With GGA-PBEsol, we obtain for cubic Ru1 W1 (space group #221) (in the unit cell of TiRu) a magnetization M of 0.2 Bohr magnetons per atom.
With GGA-PBEsol, we obtain for hexagonal Co3 Cu1 (space group #187) (-0.8% equibiaxial strain in (0001)) a magnetization M of 1.2 Bohr magnetons per atom.
Calculations on tetragonal Ca2 Li1 O6 Ru1 (space group #87) (uniaxial [110] strain of +1.6%) with HSE yield a magnetization M of 0.1 Bohr magnetons per atom.
Calculations on D023 MnPd3 (space group #139) (-2% equibiaxial strain in (100)) with r²SCAN yield a magnetization M of 1.3 Bohr magnetons per atom.